DFT results

triclinic NaIBr₃ in No. 2 by PET-OMat-S (machine-learned potential) -> lowest zone-centre optic mode frequency (negative when imaginary) 27.29 cm^-1
tetragonal HfGeO₄ (hafnium germanate) in No. 113, (100) face, 9.2 Å thick film by GGA-PBEsol -> ionization potential 7.57 eV
Pt4GaSn in P4/mmm by r²SCAN -> density of states within about 0.4 eV of the Fermi energy 0.324 states/eV per atom
TiCuAl6 in P4/mmm, neutral Al vacancy (next to 8 Al and 4 Cu), 32-atom cell, from the pure elements by r²SCAN -> energy of formation 0.49 eV